First-principles data

HSE06 run on GaAs [No. 166] (remark: doubtful: the step to a band edge, which was taken from another method's bands, may not hold here) finished: calculated band-gap energy = 0.83 eV; vs expt.: GaAs (sphalerite, F-43m): band gap = 1.42 eV (298 K)